Simulation summary

K7NaO4 (#44) by r2SCAN+D3(BJ) (remark: doubtful: it includes the strain energy of another functional's geometry) -> mixing energy relative to K2O and Na2O in the P42/mnm structure 11.96 meV atom⁻¹
Au3Cu (R-3m), (10-10) surface, 8.2 Å film by PBEsol -> vacuum work function 5.15 eV
HfGe2 (#63), neutral Ge vacancy (8-fold site), 30-atom cell by rev-vdW-DF2 -> density of states N(E) averaged over approximately EF ± 0.4 eV 0.278 states/eV per atom
AlB2 (#191) by r2SCAN -> calculated bandgap energy 0.00 eV